At the LDA on r2SCAN+rVV10 geometries level, wurtzite AlN with C replacing N at the 180° domain wall on (10$\bar{1}$0) (zigzag IDB* model, biaxial basal strain Δa/a = +4%, one defect (q = -1) in each 94 Å² of wall) (remark: not checked against measurements; uncorrected for its images' field, which can attract the wall) shows a defect binding energy at the domain wall, where positive values favour binding of 0.058 eV and a magnitude of the defect energy difference between the two domains of 0.000 eV. At the RPBE//r2SCAN+rVV10 level, the reaction 1/2 S2(g) → S(surface) on RuAl (110) surface, bare before adsorption, with 4.0 × 10¹⁴ S atoms/cm² adsorbed (1.00 nm² slab cell) (remark: r2SCAN+rVV10 missed its lab check; r2SCAN+rVV10's magnetism here may be an artefact) shows an avg. reaction energy, zero to current coverage of -2.50 eV and a ΔE$_{r}$ averaged over the coverage interval starting at 1.0 nm⁻² and ending at this coverage of -2.54 eV. According to PBE0-D3(BJ) on r2SCAN+rVV10 geometries, one H2 molecule in hydrogenated amorphous silicon carbide (SiC:H) with 42% H (modelled as Si40C44H60) (at one cell's bottleneck, in a ring of 12 Si and 12 C atoms, centred 1.54 Å from the nearest atom of the undisturbed glass, closest contact H to H 1.50 Å) (remark: not checked against measurements; the glass is a bond-switching model) has an energy barrier for permeation from the gas phase to the highest saddle point on the most favourable path through the glass of 0.69 eV and an energy barrier for diffusion along the easiest path through the glass (highest point minus lowest-energy site) of 0.76 eV. At the optB88-vdW on rev-vdW-DF2 geometries level, an ordered monolayer of the amine C4H11N (R-NH2 → RNH2*, R = butyl) on Co(0001) (clean surface) (grafting density 4.76 molecules/nm², 1 per simulation cell) (remark: this kind of calculation missed its lab check; such changes were mostly too negative; noisy by about 0.05 eV) shows a WF shift vs. uncoated substrate of -2.98 eV. At the r2SCAN-D4//ωB97X-D3(BJ) level, the gas-phase dissociative ionization e⁻ + B(NMe3) → B⁺ + NMe3 + 2 e⁻ (remark: not checked against measurements) shows a thermodynamic threshold (T = 0 K) of 9.87 eV. At the HSE06 hybrid DFT level, a C$_{i}$ center in wurtzite aluminum nitride [No. 186] (spin-polarized, total moment 1 μB at charge state -1 and 0 μB at charge state -2, not the lowest-energy structure but a metastable one at charge state -2) (remark: such values missed their lab check) shows an energy released on relaxing charge state -1 from the equilibrium geometry of charge state -2 to its own of 0.99 eV, a Huang–Rhys factor S for relaxation in charge state -1 from the geometry of charge state -2 of 27, a ħΩ (charge -1, -1/-2 configuration coordinate) of 31 meV, an energy released on relaxing charge state -2 from the equilibrium geometry of charge state -1 to its own of 1.07 eV, a Huang–Rhys factor S for relaxation in charge state -2 from the geometry of charge state -1 of 17 and a ħΩ (charge -2, -1/-2 configuration coordinate) of 57 meV. At the RPBE//rev-vdW-DF2 level, BH2OC(CH3)(CHC(CH3)(O)) adsorbed on Ru(10-11) (remark: the same calculation in rev-vdW-DF2 missed its lab check on binding energies; some starts fell apart, so it may be short-lived) shows an adsorption free energy in the harmonic approximation at 200 °C and 10 Pa of 0.48 eV, an adsorption free energy in the harmonic approximation at 300 °C and 10 Pa of 0.78 eV and an adsorption free energy in the harmonic approximation at 400 °C and 10 Pa of 1.08 eV. At the ωB97M-V without VV10//ωB97X-D3(BJ) level, gaseous Al(OH)2 (name: dihydroxoaluminium) (remark: not checked against measurements) shows a static isotropic electronic polarizability α$_{iso}$ of 6.76 Å³. At the r2SCAN on HSE06 geometries level, W$_{In}$–Va$_{Ga}$ in InGaZnO$_{4}$ (IGZO) [No. 10] (Ga and Zn ordered in rows, charge +1, spin 1/2, on the In site with 6 O at a mean 2.19 Å, about C1 symmetry, nucleus: W with 7 O at 1.79 to 2.41 Å, part of the defect, 4.52 Å from the atom with the most spin) (remark: transition-metal guests' couplings missed their lab check; not fully relaxed; the isotropic part lacks core polarization; in a test radical the isotropic part was over 25% off the all-electron value) shows an anisotropic ¹⁸³W hyperfine coupling constant b (A∥ = a + 2b) of -0.03 MHz. At the LAK on r2SCAN geometries level, β-Ga2O3 (C2/m) with Hf on 8.33% of the Ga sites (3.2×10²¹ cm⁻³) (periodic array of neutral dopants, site beside 6 O, at the undoped r2SCAN lattice, no spin-orbit coupling) (remark: the same calculation in HSE06 missed its lab check) shows a calculated ΔE$_{g}$ on doping (host-like band edges) of 0.245 eV. According to transition-state theory on ωB97M-V//PBE0-D3(BJ), the gas-phase reaction SiH3(NMe2) + NH3 → SiH2(NH2)(NMe2) + H2 (remark: not checked against measurements; the barrier from the reactants' complex may be much higher) has a common logarithm of the pseudo-unimolecular rate constant in s⁻¹ at 200 °C with the co-reactant at 100 Pa of -14.4, a common logarithm of the pseudo-unimolecular rate constant in s⁻¹ at 300 °C with the co-reactant at 100 Pa of -11.6 and a common logarithm of the pseudo-unimolecular rate constant in s⁻¹ at 400 °C with the co-reactant at 100 Pa of -9.5. According to DFT (PBEsol), Ta$_{3}$AlC$_{2}$ MAX phase (remark: not checked against measurements) has an aa component of the squared intraband plasma frequency, (ħω_p,aa)² of 3.65 eV² and a cc component of the squared intraband plasma frequency, (ħω_p,cc)² of 2.51 eV². According to rev-vdW-DF2, pseudomorphic iron on niobium (110) (remark: the same calculation in r2SCAN+rVV10 missed its lab check on wetting) has a layer 1 addition energy per atom, relative to the equilibrium bulk metal (negative: wets) of 0.30 eV, a per-atom energy of added monolayer 2 with the unstrained bulk metal as zero of 0.20 eV, a per-atom energy of added monolayer 3 with the unstrained bulk metal as zero of 0.41 eV, a Δγ for the first monolayer, bulk-metal reference of 0.62 J m-2, a cohesive energy per atom of the first monolayer on the substrate, including film–substrate bonding, vs. free atoms (positive = bound) of 4.74 eV and an energy per film atom to move the first monolayer from on top of the substrate to just below its top layer of -0.01 eV. According to r2SCAN-D4//ωB97X-D3(BJ), the gas-phase ion-pair formation e⁻ + Zn(iBu) → Zn⁺ + iBu⁻ + e⁻ (remark: not checked against measurements) has a thermodynamic threshold (T = 0 K) of 10.10 eV. According to r2SCAN + T-matrix and Boltzmann transport, interstitial Li in diamond-cubic Ge [Fd-3m] (charge +1, no free-carrier scattering, 1e20 defects/cm³, 300 K, relaxation-time approximation) (remark: this method missed its lab check on dopants that give free carriers) has a frequency below which phonons carry 50% of the heat of 1.4 THz and a phonon mean free path ℓ at which the normalised accumulated κ is 50% of 450 nm. According to optB88-vdW//rev-vdW-DF2, B–O bond scission of BO* to B* + O* over Rh(211) (remark: not checked against measurements) has a reaction energy with each species adsorbed separately of 0.95 eV. According to LAK on r2SCAN geometries, the 18 Ga atoms in amorphous In-Ga-Zn oxide (In:Ga:Zn = 1:1:2) (defect-free, quenched sample 4) (remark: such values missed their lab check; a learned potential made the glass) has a site-averaged absolute value of C_Q for ⁷¹Ga (all Ga sites) of 15.2 MHz, an average magnitude of C_Q(⁷¹Ga) for the 15 Ga atoms bonded to 4 O of 15.1 MHz and an average magnitude of C_Q(⁷¹Ga) for the 3 Ga atoms bonded to 5 O of 15.8 MHz. According to optB88-vdW//r2SCAN+rVV10, the reaction [CHO2]* + HfCl4 → Cl* + [CHO2]HfCl3 at a full inhibitor layer of HCOOH (bound by HCOOH + OH* → CHO2* + H2O; 4.1 per nm²) on amorphous SiO$_{2}$ with 4.1 OH/nm² (in-plane cell area 1.45 nm²) (remark: not checked against measurements; from a constrained structure, not a true saddle; one patch of a glass that a learned potential made; the slab has a lower form) has an energy of the transition state with respect to the separated reactants of 0.01 eV and an activation energy from the adsorbed state of 1.28 eV. According to r2SCAN+rVV10, H$_{2}$ on bare, buckled-dimer Si$_{0.5}$Ge$_{0.5}$(100) with p(2×2) periodicity (undissociated, 0.82 molecules/nm²) (remark: this method missed its lab check; one random arrangement of the alloy) has an adsorption energy, defined as E(adsorbate/surface) − E(surface) − E(free adsorbate) of -0.06 eV. According to RPBE//rev-vdW-DF2, the reaction Cu(dmap)2* → Cu(CH3N(CH3)CH2CH(CH2)O)(dmap)* + H* on Al-terminated θ-CuAl2(001) precovered with 1.6 dmap per nm² (1.83 nm² cell, dmap: 1-dimethylamino-2-propoxide) (remark: the layer rearranges into a higher form than its reference, and a lower one may exist; the surface itself rearranges; a lower path, on which other bonds change too, may exist) has an intrinsic activation energy of the surface step, from the adsorbed reactant of 3.28 eV. According to r2SCAN+rVV10, a polar o-phase (Pca21) Hf$_{0.5}$Zr$_{0.5}$O$_{2}$ (111) layer between two grounded Pt (111) contacts (6 cation planes thick, ordered alloy, fcc Pt strained to fit the film, abrupt single-domain model, polarization counted from cubic fluorite, polarized from bottom to top, with one O vacancy just above cation plane 1 from the bottom (by its place in the cubic fluorite), on a site that is fourfold in the bulk, one per 45 Å², neutral cell, planes counted from the interface that the polarization points away from) (remark: not checked against measurements; an electrode reconstructed) has a Fermi-level-referenced band shift from the defect at cation plane 1 of -0.01 eV, a Fermi-level-referenced band shift from the defect at cation plane 2 of -0.25 eV, a Fermi-level-referenced band shift from the defect at cation plane 3 of -0.19 eV, a Fermi-level-referenced band shift from the defect at cation plane 4 of -0.13 eV, a Fermi-level-referenced band shift from the defect at cation plane 5 of -0.10 eV and a Fermi-level-referenced band shift from the defect at cation plane 6 of -0.07 eV. At the PBE0-D3(BJ)//ωB97X-D3(BJ) level, gaseous GaCl2(OMe) (name: dichloro(methoxo)gallium) (remark: not checked against measurements) shows a VIE of 10.59 eV, an adiabatic ionisation potential (AIP) of 9.87 eV, a vertical electron affinity EA_v of 0.21 eV, an adiabatic electron affinity of 1.55 eV and an anion vertical detachment energy of 3.07 eV. At the transition-state theory on optB88-vdW//r2SCAN+rVV10 level, the reaction [C3H9O3Si]* + Hf(NMe2)4 → NMe2* + [C3H9O3Si]Hf(NMe2)3* (Hf(NMe2)4 = tetrakis(dimethylamido)hafnium) at a full inhibitor layer of trimethoxy(phenyl)silane (bound by SiPh(OMe)3 → SiC9H13O3* + ½ H2; 1.3 per nm²) on bare (110) face of tungsten (1.48 nm² supercell, gas pressure 10 Pa) (remark: not checked against measurements; from a constrained structure, not a true saddle; with estimated vibrations) shows a log10 of the surface reaction rate constant relative to the adsorbed state, k in s⁻¹, T = 250 °C of -4.2. At the r2SCAN+rVV10 level, NH3 adsorbed on GaN(0001), with NH2 on three in four of the top Ga atoms and NH3 on the rest (undissociated, 0.95 molecules/nm²) (remark: the slab has an unscreened polarization field) shows a min. nonbonded d(N···H), N in adsorbate, H in surface of 2.43 angstrom and a largest N-H bond length change, adsorbed minus free molecule of 0.001 angstrom.